Calculated properties

When a neutral C interstitial (C_i) in hexagonal MoW4TaN6 in P-6m2, No. 187 (48 atoms/cell) is calculated with r2SCAN meta-GGA, the DOS within ~0.4 eV of EF is 0.378 states/eV per atom.
When a Pt substitutional on Rh (PtRh) in hexagonal CoRh3 in P63/mmc, No. 194 (substituted fraction x = 1/18) is calculated with HSE06 hybrid DFT (remark: doubtful: the cells may be in different spin or electronic states, so their differences needn't come from the stated change), the DOS within ~0.4 eV of EF is 0.612 states/eV per atom, the spin polarization near the Fermi level is -17.31 %, the total spin magnetic moment of the cell is 21.76 Bohr magnetons and the maximum site-projected spin moment is 2.507 Bohr magnetons.
When an atomically thin sheet of Ga2S2Te is calculated with r2SCAN meta-GGA, the DOS within ~0.4 eV of EF is 0.242 states/eV per atom.
When cubic SnInSb in F-43m, No. 216 is calculated with r2SCAN meta-GGA (remark: doubtful), the DOS within ~0.4 eV of EF is 0.347 states/eV per atom.
When Ti substituting for Co in CoPt3 in Pm-3m (25% Ti) is calculated with TM, the DOS within ~0.4 eV of EF is 0.853 states/eV per atom, the spin polarization near the Fermi level is -13.43 %, the total spin magnetic moment of the cell is 8.396 Bohr magnetons and the maximum site-projected spin moment is 2.151 Bohr magnetons.
We ran r2SCAN+rVV10 on orthorhombic iron tetraboride and found that its DOS within ~0.4 eV of EF is 0.323 states/eV per atom.
We ran rev-vdW-DF2 on a Pt substitutional on Au (PtAu) in tetragonal CuAu2Pd5 in I4/mmm, No. 139 (x_Pt = 25%) (remark: doubtful: the k-mesh, or the interpolation on it, may be too coarse) and found that its DOS within ~0.4 eV of EF is 1.115 states/eV per atom.
We ran HSE06 hybrid DFT on a Ti substitutional on Fe (TiFe) in awaruite (FeNi3) (x_Ti = 25%) and found that its DOS within ~0.4 eV of EF is 0.340 states/eV per atom, its spin polarization near the Fermi level is -12.37 %, its total spin magnetic moment of the cell is 19.52 Bohr magnetons and its maximum site-projected spin moment is 3.545 Bohr magnetons.
We ran BLYP on orthorhombic NiNbAs in Pnma, No. 62 and found that its DOS within ~0.4 eV of EF is 0.434 states/eV per atom.
We ran r2SCAN meta-GGA on cubic BiAg3Se4 in P-43m, No. 215 and found that its DOS within ~0.4 eV of EF is 0.602 states/eV per atom.
We ran optB86b-vdW on Sc3AsTe3 in P21/m and found that its DOS within ~0.4 eV of EF is 0.223 states/eV per atom.
We ran rVV10 on an As substitutional on S (AsS) (next to 1 Hf and 2 Ta) in triclinic Pt2Ta2HfS10 in P-1, No. 2 (substituted fraction x = 1/20) and found that its DOS within ~0.4 eV of EF is 0.317 states/eV per atom.
When a Pb substitutional on Au (PbAu) in cubic AgAuCa2 in Fm-3m, No. 225 (substituted fraction x = 1/8) is calculated with rMS-RPBEl, the DOS within ~0.4 eV of EF is 0.562 states/eV per atom.
When a neutral Ti-on-Al antisite defect (TiAl) in tetragonal Al2Ru3Ti in P4/mmm, No. 123 (24 atoms/cell) is calculated with r2SCAN meta-GGA, the DOS within ~0.4 eV of EF is 0.547 states/eV per atom.
We ran r2SCAN+SOC on a neutral vacant Ti site (VTi) (next to 8 Ti) in tetragonal AuNb2Ti5 in I4/mmm, No. 139 (32 atoms/cell) and found that its DOS within ~0.4 eV of EF is 1.339 states/eV per atom.
When LaMo2Si2C in P4/mmm is calculated with DFT (PBEsol), the DOS within ~0.4 eV of EF is 0.511 states/eV per atom, the G_Hill is 109.8 GPa, the E_Hill is 273.8 GPa, the elastic stiffness c11 is 405.7 GPa, the elastic stiffness c12 is 91.09 GPa and the elastic stiffness c13 is 85.80 GPa.